At the PBEsol level, Cr3Mn3Zn2C2 (space group P-4m2) (remark: doubtful) shows a volume per atom of 11.1 A^3/atom.

According to PBE, BiPTa2O4Se4 (space group Cm) has a volume per atom of 23.1 A^3/atom.

At the PBE+U level, MgNiCr3O8 (space group P21) shows a volume per atom of 10.7 A^3/atom.

According to PET-OMAD-S (machine-learned potential), cubic magnesium germanide (at 2 GPa) has a volume per atom of 20.7 A^3/atom.